Calculations on ScBr3/AlH(CH3)2 thermal ALD of Al3Sc (ScBr3 dosed first) on Al/Sc-terminated Al3Sc(111) (doses: 10 Pa for 2 s then 100 Pa for 10 s, with 5 s purges) with a mean-field microkinetic model on RPBE//rev-vdW-DF2 (worse than guessing on published processes) (remark: this model missed its lab check; saturation is unsure, as dense layers rebuild the surface; no growth of Al3Sc; that may be false, as this functional puts deposition too far uphill) yield a net Al GPC at 100 °C of 0.00 atoms/nm² and a net Sc GPC at 100 °C of 0.00 atoms/nm².
With a mean-field microkinetic model on optB88-vdW//rev-vdW-DF2 (worse than guessing on published processes), we obtain for thermal ALD of TiAl on Al-terminated γ-TiAl(110) from TiBr4, then AlCl3, then H2 (doses: 10 Pa for 2 s then 100 Pa for 10 s then 100 Pa for 10 s, with 5 s purges) (remark: this model missed its lab check; saturation is unsure, as dense layers rebuild the surface; no growth of TiAl; that may be false, as this functional puts deposition too far uphill; the outcome rests on a by-product's vapour pressure, which is very unsure) a net Al GPC at 200 °C of -0.0099 atoms/nm² and a net Ti GPC at 200 °C of -0.0099 atoms/nm².